Calculated properties

formula, space group, system, functional, remark, critical engineering shear strain at the stress peak [%]
SnAu, P6_3/mmc, "NiAs-type, (0001)[2-1-10] shear, other stress components relaxed", DFT (r2SCAN), not checked against measurements; in r2SCAN an instability sets in before the peak, 22.4
Al3Zr, I4/mmm, "D0₂₃ structure, (001)[110] shear, all other stresses relaxed", RPBE, not checked against measurements, 19
Al3Ni, Pnma, "Fe3C-type structure (c < a < b), (010)[001] shear, other stress components relaxed", DFT (r2SCAN), not checked against measurements, 15.8
Rh, Fm-3m, "shear plane (001), shear direction [110], remaining stresses zero", DFT (r2SCAN), not checked against measurements; in r2SCAN an instability sets in before the peak, 18.6
ZrO2, Pca2_1, "polar orthorhombic, shortest axis b and longest a, shear system (001)[010], other five stress components relaxed", DFT (PBEsol), not checked against measurements, 9.6
Al3Ti, I4/mmm, "D0₂₂, (001)[110] shear, other stress components relaxed", DFT (r2SCAN), not checked against measurements; in r2SCAN an instability sets in before the peak, 22.8
NiGe, Pnma, "MnP-type structure, axes b < a < c, in shear on (101) along [010], other stresses relaxed", DFT (r2SCAN), not checked against measurements; the structure may change to another form before the highest stress; the functionals may not fail in the same way, 20.6
Al2MgO4, Fd-3m, "spinel, shear system (111)[-1-12], other stress components relaxed", DFT (PBEsol), not checked against measurements; in r2SCAN an instability sets in before the peak, 29.4
ZrN, Fm-3m, "shear plane (110), shear direction [001], remaining stresses zero", DFT (r2SCAN), not checked against measurements; in r2SCAN an instability sets in before the peak, 42
Ni2Si, Pnma, "Co2Si-type structure, axes b < a < c, in shear on (101) along [010], other stresses relaxed", DFT (PBEsol), not checked against measurements, 15.8
LiF, Fm-3m, "in shear on (111) along [11-2], other stresses relaxed", DFT (r2SCAN), not checked against measurements; in r2SCAN an instability sets in before the peak, 42
GaSb, F-43m, "shear plane (001), shear direction [100], remaining stresses zero", RPBE, not checked against measurements, 24.5
Sn, I4_1/amd, "A5 (β-Sn) structure, shear system (110)[001], other stress components free to relax", DFT (r2SCAN), not checked against measurements; in r2SCAN an instability sets in before the peak, 12.2
CdTe, F-43m, "shear plane (111), shear direction [-1-12], remaining stresses zero", RPBE, not checked against measurements; in r2SCAN an instability sets in before the peak, 33.1
WS2, P63/mmc, "2H polytype, in shear on (0001) along [1-100], other stresses relaxed", optB88-vdW, not checked against measurements; the crystal gives way abruptly, 5.2